* out-diffusion of carbon at the (100) face of iridium, 1.7 C atoms/nm², from its most stable site up to 2.15 Å deep to that on the surface: rev-vdW-DF2 + harmonic transition-state theory (remark: the real surface reconstructs, unlike this one) base-10 logarithm of the rate constant in s⁻¹ at 200 °C 12.1, base-10 logarithm of the rate constant in s⁻¹ at 300 °C 12.2, base-10 logarithm of the rate constant in s⁻¹ at 400 °C 12.4